Computed values

Within HSE06-D3(BJ)//r²SCAN+rVV10, the etch step (*Si)2(*SiF)SiF + HF(g) → (*Si)(*SiF)SiF2 + *SiH (HF breaking the Si-Si back bond; doped with As; As in place of a subsurface Si, two bonds from the site) on Si(100)-(2×1), with one F on each dimer atom (1.18 nm² cell) (remark: not checked against measurements; a state is metallic, and so sensitive to the k-mesh; its electronic state is in doubt) is found to have an adsorption energy before reaction (negative if bound) of -0.34 eV. Within rev-vdW-DF2//r²SCAN+rVV10, the reaction O-Si(SiCl3)Cl2* + H2O → O-Si(SiCl3)Cl(OH)* + HCl (co-reactant's ligand exchange; following O-H* + Si2Cl6 → O-Si(SiCl3)Cl2* + HCl; the grafted Si is bonded to one O of the surface; SiCl3 = trichlorosilyl) on a-SiO2 with 4.1 OH/nm² (in-plane supercell area 1.45 nm²) (remark: not checked against measurements; one patch of a glass that a learned potential made) is found to have an adsorption energy before reaction (negative if bound) of -0.50 eV, a reaction energy (from the separated reactants to the separated products) of -0.24 eV, a reaction energy (from the separated reactants to the adsorbed products, before desorption) of -0.50 eV and a desorption energy of the gaseous product of 0.26 eV.